{"compound": "Zr4CN3", "space_group": "P-1", "system": "Cl substituting for C, 1 in 4", "method": "HSE06", "remark": "doubtful: it includes the strain energy of another functional's geometry", "ΔE_sub [eV]": 2.3}
{"compound": "Sc3CuAl2", "space_group": "P4/mmm", "system": "(101) surface, 9.2 Å film", "method": "r2SCAN", "work function [eV]": 3.6}
{"compound": "ordered Cd0.5Zn0.5Se0.5Te0.5", "space_group": "I212121", "system": "Hg_Zn, 1 in 8", "method": "LDA", "remark": "doubtful: it includes the strain energy of another functional's geometry", "ΔE_sub [eV]": 0.7}
{"compound": "Cu4Al (100) surface", "space_group": "I4/m", "system": "8.6 Å film", "method": "r2SCAN", "mean nearest-neighbour distance [angstrom]": 2.481, "film thickness measured between the outermost atomic centers [angstrom]": 7.677, "min. internuclear distance [angstrom]": 2.412}
{"compound": "CaMgY2", "space_group": "P4mm", "method": "r2SCAN", "cell parameter a [angstrom]": 3.663, "c [angstrom]": 9.728}
{"compound": "Ti4Mo (010) surface", "space_group": "P21/m", "system": "6.5 Å film", "method": "rev-vdW-DF2", "average DOS within approximately ±0.2 eV of the Fermi level [states/eV per atom]": 1.846}
{"compound": "PbCdSe2", "space_group": "R3m", "system": "Sb_Se (3-fold site), 1 in 14", "method": "SCAN+rVV10", "remark": "doubtful: it includes the strain energy of another functional's geometry", "ΔE_sub [eV]": 2.2}
{"compound": "RbTlClBr", "space_group": "P4/mmm", "system": "neutral Rb_i, 32-atom cell", "method": "HSE06", "calculated widest gap in the density of states around EF [eV]": 2.673, "total magnetization of the cell [Bohr magnetons]": 1, "largest single-site spin moment (m_max) [Bohr magnetons]": 0.081}
{"compound": "Hf3AlCN", "space_group": "P-3m1", "system": "B_C, 1 in 8", "method": "r2SCAN", "remark": "doubtful: the average over energy may be far from the value at the Fermi level itself, and can even change the other way", "average DOS within approximately ±0.4 eV of the Fermi level [states/eV per atom]": 0.335}
{"compound": "VPt4Ni3", "space_group": "I4/mmm", "system": "neutral H_i, 32-atom cell", "method": "r2SCAN", "remark": "doubtful", "largest host-atom relaxation distance [angstrom]": 0.058}
{"compound": "D022 VPd3", "space_group": "I4/mmm", "system": "Sn_Pd (site 2 of 2), 1 in 24", "method": "OFR2", "average DOS within approximately ±0.4 eV of the Fermi level [states/eV per atom]": 0.816, "spin polarisation near the Fermi level [%]": 47.56, "total magnetization of the cell [Bohr magnetons]": 9.897, "largest single-site spin moment (m_max) [Bohr magnetons]": 1.265}
{"compound": "Cs4AuH3", "space_group": "Pmmm", "method": "r2SCAN", "cell parameter a [angstrom]": 4.633, "b-axis lattice constant [angstrom]": 6.789, "c [angstrom]": 9.509}
{"compound": "Mg3Cd3La8Ge2", "space_group": "I4/mmm", "method": "SG4", "average DOS within approximately ±0.4 eV of the Fermi level [states/eV per atom]": 0.957, "ΔH_mix relative to Mg3La4Ge (P4/mmm) and Cd3La4Ge (P4/mmm) [meV per atom]": 3.752}
{"compound": "Ge2SbAsF10", "space_group": "P1", "method": "evGW@r2SCAN", "calculated E_gap [eV]": 7.8}
{"compound": "MnRhCoGa", "space_group": "F-43m", "system": "vanadium incorporated on the Mn sublattice, 1 in 8", "method": "PBEsol", "cell parameter a [angstrom]": 5.829, "⟨d⟩ from the doped site to its 8 NNs [angstrom]": 2.490, "volume change per atom [%]": 0.425}
{"compound": "Ta2CN", "space_group": "Cmc21", "system": "neutral v_Ta, 32-atom cell", "method": "r2SCAN+D3(BJ)-ATM", "average DOS within approximately ±0.4 eV of the Fermi level [states/eV per atom]": 0.424}